DFT results

PET-MAD-S 1.6 (machine-learned potential) predicts that Cd3Hg3Se2S4 (#8) has a min. optical phonon freq. at Γ (imag. as negative) of 24.20 cm⁻¹.
PET-OMAD-S (machine-learned potential) gives MgZnSi (P-62m) a min. optical phonon freq. at Γ (imag. as negative) of 103.8 cm⁻¹.